hexagonal LaZn<sub>5</sub>(10-10)/tetragonal BaTiO<sub>3</sub>(110) stack
functional: r²SCAN+rVV10
remark: this method failed a lab check: work of separation
interface separation energy: 2.26 J m-2

P-3m1 PtSe2(0001) on Cmcm InVO4(010)
functional: r²SCAN+rVV10 with HSE06 band edges
remark: this method failed a lab check: a barrier's change between two metals on one substrate
electron injection barrier: 0.445 eV
hole injection barrier: 4.20 eV

trigonal CaMg<sub>2</sub>N<sub>2</sub>(10-11) on top of orthorhombic BaMgF<sub>4</sub>(010)
functional: r²SCAN+rVV10 with HSE06 band edges
ΔE<sub>v</sub> (film relative to the substrate): 6.25 eV
ΔE<sub>c</sub> (film relative to the substrate): 0.0967 eV

tetragonal FePt(001)/tetragonal Bi<sub>2</sub>OS<sub>2</sub>(001) stack
functional: r²SCAN+rVV10
remark: this method failed a lab check: work of separation
interface separation energy: 2.48 J m-2

film of Hf(0001) on Ti<sub>2</sub>N(101) (anti-rutile type)
functional: r²SCAN+rVV10
work of interfacial separation per unit area: 3.95 J m-2
effective work of adhesion min(W<sub>sep</sub>, 2γ_metal): 3.95 J m-2
interface distance d<sub>int</sub>: 1.65 angstrom

orthorhombic BaPd(010)/cubic CdSe(110) stack
functional: r²SCAN+rVV10 with HSE06 band edges
remark: this method failed a lab check: a barrier's change between two metals on one substrate
electron injection barrier: -0.0318 eV
hole injection barrier: 1.42 eV

F-43m GaAs(110) on Pnma YScO3(001)
functional: r²SCAN+rVV10 with HSE06 band edges
ΔE<sub>v</sub> (film relative to the substrate): 2.65 eV
ΔE<sub>c</sub> (film relative to the substrate): -2.34 eV

α-Al(100)/defect chalcopyrite ZnAl<sub>2</sub>Se<sub>4</sub>(100) stack
functional: r²SCAN+rVV10 with HSE06 band edges
remark: this method failed a lab check: a barrier's change between two metals on one substrate
electron injection barrier: 1.51 eV
hole injection barrier: 1.72 eV

orthorhombic Sb<sub>2</sub>S<sub>3</sub>(101)/rhombohedral KYS<sub>2</sub>(10-11) stack
functional: r²SCAN+rVV10
interface separation energy: 0.513 J m-2
minimum atom–atom distance between film and substrate: 2.43 angstrom
interfacial dipole: 1.74 eV

film of CuAu(101) on MgO(001) (rock salt type)
functional: r²SCAN+rVV10
remark: this method failed a lab check: a work of adhesion's change between two substrates
work of interfacial separation per unit area: 0.710 J m-2
effective work of adhesion min(W<sub>sep</sub>, 2γ_metal): 0.715 J m-2
contact angle: 119 deg

Zr2Nb2C3 [C2/m], (31-1) surface
functional: r2SCAN
surface energy per unit area: 2.03 J m-2

tetragonal Zr<sub>5</sub>Te<sub>4</sub>(100)/tetragonal PbTiO<sub>3</sub>(100) stack
functional: r²SCAN+rVV10 with HSE06 band edges
remark: this method failed a lab check: a barrier's change between two metals on one substrate
electron injection barrier: 0.306 eV
hole injection barrier: 2.55 eV

orthorhombic W<sub>2</sub>C(101)/hexagonal SrCuAs(0001) stack
functional: r²SCAN+rVV10 with HSE06 band edges
remark: this method failed a lab check: a barrier's change between two metals on one substrate
electron injection barrier: 0.573 eV
hole injection barrier: -0.0485 eV

cubic Laves phase ScNi<sub>2</sub>(100)/trigonal GaPO<sub>4</sub>(10-12) stack, coincidence cell 3
functional: r²SCAN+rVV10
minimum atom–atom distance between film and substrate: 2.05 angstrom
interfacial dipole: -2.35 eV

rhombohedral Bi(0001)/hexagonal Co(0001) stack, coincidence cell 2
functional: r²SCAN+rVV10
interface separation energy: 1.35 J m-2
minimum atom–atom distance between film and substrate: 2.62 angstrom
work function difference (film minus the substrate): -1.11 eV

rhombohedral RbErO<sub>2</sub>(0001)/rhombohedral NaTmS<sub>2</sub>(10-14) stack, coincidence cell 3
functional: r²SCAN+rVV10
interface separation energy: 0.167 J m-2
minimum atom–atom distance between film and substrate: 3.75 angstrom
interfacial dipole: -1.30 eV

Cmm2 V2MoO8(010) on F-43m GaAs(110)
functional: r²SCAN+rVV10 with HSE06 band edges
ΔE<sub>v</sub> (film relative to the substrate): -0.881 eV
ΔE<sub>c</sub> (film relative to the substrate): -0.239 eV

Mg<sub>0.8125</sub>Cd<sub>0.1875</sub>Se–Hg<sub>0.4375</sub>Cd<sub>0.5625</sub>S<sub>0.9375</sub>Te<sub>0.0625</sub> heterointerface, (001) orientation, at the in-plane lattice constant of InP
functional: HSE06+SOC
ΔE<sub>c</sub> (second layer relative to the first layer): -1.39 eV
ΔE<sub>v</sub> (first layer relative to the second layer): -0.564 eV
computed energy gap of the first layer: 3.01 eV
computed energy gap of the second layer: 1.06 eV

cubic TbHg(110)/thortveitite-type Lu<sub>2</sub>Si<sub>2</sub>O<sub>7</sub>(110) stack
functional: r²SCAN+rVV10 with HSE06 band edges
remark: this method failed a lab check: a barrier's change between two metals on one substrate; 4f levels left out
electron injection barrier: 1.52 eV
hole injection barrier: 5.21 eV

GaP<sub>0.1875</sub>As<sub>0.8125</sub>–Hg<sub>0.25</sub>Zn<sub>0.1875</sub>Mg<sub>0.5625</sub>S heterointerface, (110) orientation, at the in-plane lattice constant of GaAs
functional: HSE06+SOC
remark: this method failed a lab check: barrier for electrons
ΔE<sub>c</sub> (second layer relative to the first layer): -0.373 eV

In(SeO<sub>3</sub>)(OH) [P-1]
functional: r²SCAN+rVV10
atomic volume: 12.7 Å³ per atom

hexagonal Mg(0001)/orthorhombic Nb<sub>2</sub>B<sub>3</sub>(010) stack
functional: r²SCAN+rVV10
interface separation energy: 2.69 J m-2
minimum atom–atom distance between film and substrate: 2.75 angstrom
work function difference (film minus the substrate): -0.235 eV

C49 ZrSi<sub>2</sub>(001)/cubic LaRu<sub>2</sub>(110) stack
functional: r²SCAN+rVV10
interface separation energy: 4.05 J m-2
minimum atom–atom distance between film and substrate: 2.33 angstrom
work function difference (film minus the substrate): 0.854 eV

cubic ScPt(110)/antifluorite Na<sub>2</sub>O(111) stack
functional: r²SCAN+rVV10
remark: this method failed a lab check: work of separation
interface separation energy: 1.13 J m-2